MS0 predicts that S<sub>O</sub> (next to 2 Al, 1 Mg and 1 Zn) in ordered Mg<sub>0.5</sub>Zn<sub>0.5</sub>Al<sub>2</sub>O<sub>4</sub> (space group R3m) (1 in every 16 substituted) (remark: doubtful: it includes the strain energy of another functional's geometry) has an energy of substitution of 5.49 eV.